Simulation summary

r2SCAN meta-GGA run on monoclinic HfO2 (space group P21/c), S-for-O substitution, O site, CN = 3 (Hf), d_avg = 2.08 Å, M = 0 μB (q = +6), 1 μB (q = +5), metastable at q = +6 (remark: it has rearranged away from the named sites; the same atoms are lower as another defect; one charge is never the lowest (negative U); an unsure charge correction) finished: total mass-weighted distortion ΔQ (+6/+5) = 5.78 amu^½ Å, largest atom displacement on changing charge state, +6/+5 = 0.79 Å